{"compound": "N9 Sb1", "space_group": "R-3", "method": "MS1", "strong-absorption onset (α = 10 μm⁻¹) [eV]": 4.001, "reflectance at 589 nm [%]": 14.51, "index of refraction at 589 nm": 2.230, "extinction coefficient at 589 nm": 0.000, "index of refraction at 193 nm": 1.648, "extinction coefficient at 193 nm": 2.034}
{"compound": "HgMg4S5", "space_group": "I-4", "method": "PBE0", "strong-absorption onset (α = 10 μm⁻¹) [eV]": 4.622, "reflectance at 589 nm [%]": 12.46, "index of refraction at 589 nm": 2.091, "extinction coefficient at 589 nm": 0.000, "index of refraction at 193 nm": 2.368, "extinction coefficient at 193 nm": 0.207}
{"compound": "Cd1 Pb4 Se1 Te4", "space_group": "I4/mmm", "method": "HSE", "strong-absorption onset (α = 10 μm⁻¹) [eV]": 1.592, "reflectance at 589 nm [%]": 58.32, "index of refraction at 589 nm": 5.936, "extinction coefficient at 589 nm": 2.976, "index of refraction at 193 nm": 1.212, "extinction coefficient at 193 nm": 1.335}
{"compound": "Be1 Cu2 Ge1 S4", "space_group": "I-4", "system": "(001) in-plane biaxial strain of -0.5%", "method": "HSE", "strong-absorption onset (α = 10 μm⁻¹) [eV]": 3.140, "reflectance at 589 nm [%]": 20.54, "index of refraction at 589 nm": 2.658, "extinction coefficient at 589 nm": 0.000, "index of refraction at 193 nm": 2.910, "extinction coefficient at 193 nm": 1.365}
{"compound": "Cd2 Hg1 Se2 Te1", "space_group": "P3m1", "method": "MGGAC", "strong-absorption onset (α = 10 μm⁻¹) [eV]": 2.577, "reflectance at 589 nm [%]": 22.41, "index of refraction at 589 nm": 2.780, "extinction coefficient at 589 nm": 0.208, "index of refraction at 193 nm": 1.735, "extinction coefficient at 193 nm": 1.718}
{"compound": "C5H3IN2O2", "space_group": "P1", "system": "at 4 GPa", "method": "DD-r2SCANH+SOC", "strong-absorption onset (α = 10 μm⁻¹) [eV]": 2.979, "reflectance at 589 nm [%]": 14.46, "index of refraction at 589 nm": 2.227, "extinction coefficient at 589 nm": 0.000, "index of refraction at 193 nm": 1.932, "extinction coefficient at 193 nm": 0.837}
{"compound": "Mg8 O16 Si3 Ti1", "space_group": "Pm", "method": "r²SCAN", "strong-absorption onset (α = 10 μm⁻¹) [eV]": 5.660, "reflectance at 589 nm [%]": 7.129, "index of refraction at 589 nm": 1.728, "extinction coefficient at 589 nm": 0.000, "index of refraction at 193 nm": 2.067, "extinction coefficient at 193 nm": 0.191}
{"compound": "Cd1 Hg1 Si2 Te8 Tl4", "space_group": "P-42m", "method": "HSE", "strong-absorption onset (α = 10 μm⁻¹) [eV]": 1.858, "reflectance at 589 nm [%]": 34.80, "index of refraction at 589 nm": 3.717, "index of refraction at 193 nm": 1.427, "extinction coefficient at 193 nm": 2.157}
{"compound": "Na1 Sc1 Te2", "space_group": "R-3m", "method": "GGA-PBEsol", "strong-absorption onset (α = 10 μm⁻¹) [eV]": 1.426, "reflectance at 589 nm [%]": 39.75, "index of refraction at 589 nm": 3.250, "extinction coefficient at 589 nm": 1.875, "index of refraction at 193 nm": 1.788, "extinction coefficient at 193 nm": 1.905}
{"compound": "Lu1 O2 P2 Y1 Zn2", "space_group": "P2/m", "method": "HSE", "strong-absorption onset (α = 10 μm⁻¹) [eV]": 3.451, "reflectance at 589 nm [%]": 24.77, "index of refraction at 589 nm": 2.982, "extinction coefficient at 589 nm": 0.005, "index of refraction at 193 nm": 1.883, "extinction coefficient at 193 nm": 2.558}
{"compound": "Ga6 O12 S1 Sr4", "space_group": "I-43m", "method": "r²SCAN", "strong-absorption onset (α = 10 μm⁻¹) [eV]": 4.641, "reflectance at 589 nm [%]": 7.708, "index of refraction at 589 nm": 1.769, "extinction coefficient at 589 nm": 0.000, "index of refraction at 193 nm": 1.750, "extinction coefficient at 193 nm": 0.439}
{"compound": "Ag4 C4 N4 S1 Te3", "space_group": "Pm", "method": "GW (G0W0 from HSE06)", "strong-absorption onset (α = 10 μm⁻¹) [eV]": 3.997, "reflectance at 589 nm [%]": 12.97, "index of refraction at 589 nm": 2.126, "index of refraction at 193 nm": 2.197, "extinction coefficient at 193 nm": 1.441}